gaseous CuCl(PF3)⁺ (doublet, cation of: chloro(trifluorophosphine)copper) was studied in ωB97X-D3(BJ), where its ZPE correction equals 0.319 eV, its ω_min (harmonic) equals 10 cm-1 and its largest harmonic wavenumber equals 1022 cm-1.
gaseous InH2(NHtBu)⁻ (doublet, anion of: (tert-butylamido)dihydridoindium) was studied in ωB97X-D3(BJ), where its ZPE correction equals 4.022 eV.
Within ωB97X-D3(BJ), gaseous AlMe2(tBu)⁺ (doublet, cation of: (tert-butyl)dimethylaluminium) is found to have a ZPE correction of 5.216 eV.
Within ωB97X-D3(BJ), gaseous TaEtCl2 (name: dichloro(ethyl)tantalum) (remark: a ground state's spin is unsure) is found to have a ZPE correction of 1.796 eV.
gaseous GaMe2(O2CH)⁺ (doublet, cation of: (formato)dimethylgallium) was studied in ωB97X-D3(BJ), where its ZPE correction equals 2.571 eV.
Within ωB97X-D3(BJ), gaseous AlH(tBu)⁻ (singlet, anion of: (tert-butyl)hydridoaluminium) is found to have a ZPE correction of 3.392 eV.
Within ωB97X-D3(BJ), gaseous HOCO (name: hydroxyformyl radical) is found to have a ZPE correction of 0.568 eV.
gaseous SiCl2(OSiH3)⁻ (singlet, anion of: dichloro(siloxo)silicon) was studied in ωB97X-D3(BJ), where its ZPE correction equals 0.896 eV, its ω_min (harmonic) equals 63 cm-1 and its largest harmonic wavenumber equals 2251 cm-1.
gaseous PCl3⁺ (doublet, cation of: phosphorus trichloride) was studied in ωB97X-D3(BJ), where its ZPE correction equals 0.158 eV.
Within ωB97X-D3(BJ), gaseous Ga(O2CH)3⁺ (doublet, rearranged, cation of: tris(formato)gallium) is found to have a ZPE correction of 1.948 eV.
Within ωB97X-D3(BJ), gaseous Pd(hfac)2⁻ (doublet, anion of: bis(hexafluoroacetylacetonato)palladium) is found to have a ZPE correction of 3.628 eV.
Within ωB97X-D3(BJ), gaseous SeMe(iPr)⁺ (doublet, cation of: isopropyl(methyl)selenium) is found to have a ZPE correction of 3.581 eV.
Within ωB97X-D3(BJ), gaseous TeMe(CF3)⁻ (doublet, anion of: methyl(trifluoromethyl)tellurium) is found to have a ZPE correction of 1.307 eV.
Within ωB97X-D3(BJ), gaseous Al(CH2Ph)Cl2⁺ (doublet, cation of: (benzyl)dichloroaluminium) is found to have a ZPE correction of 3.322 eV.
gaseous CrS2 (name: chromium disulfide) was studied in ωB97X-D3(BJ), where its ZPE correction equals 0.049 eV.
Within ωB97X-D3(BJ), gaseous WO3 (name: tungsten trioxide) is found to have a ZPE correction of 0.248 eV.